DFT results

r2SCAN gives LaIn2 (P6/mmm) a volume of 28.3 Å³/atom.

Experimentally, RbMnBr3 (P63/mmc) has a density of 4 g/cm³ (CsNiCl3 type, X-ray diffraction). r2SCAN+U+rVV10 gives rubidium manganese bromide (No. 194) a convex hull distance ΔE_hull of 0.0 meV atom⁻¹ and a mass per unit volume of 4.13 g/cm^3.

r2SCAN gives Cu12Zn3Si (P4/mmm) a ratio of absorption cross-section to particle volume for a small sphere suspended in water at wavelengths of 400 to 700 nm of 27 μm²/μm³ and a ratio of absorption cross-section to particle volume for a small sphere suspended in water at wavelengths of 700 to 1350 nm of 1.3 μm²/μm³.

r2SCAN+rVV10 gives Na6Si2Se7 (No. 15) a shortest Si–Se bond length of 2.25 angstrom and a shortest Na–Se bond length of 2.81 angstrom.

r2SCAN gives BaSrCaAu2 (C2/m) an interband ε2 at 3 eV of 1.6 and an interband ε2 at 5 eV of 4.2.

r2SCAN gives Ca2Pd2As (Immm) a width of the photon-energy range with hyperbolic dispersion of 1.15 eV and an interband ε2 averaged over 800–2500 nm of 8.6.

r2SCAN+rVV10 predicts that C13H16N4OS (No. 2) has an average C Bader charge of 0.22 e, an average H Bader charge of 0.11 e, an average O Bader charge of -1.21 e, an average N Bader charge of -0.84 e and an average S Bader charge of -0.03 e.

r2SCAN predicts that MoIrSi (Pnma) has a compression modulus of 275 GPa.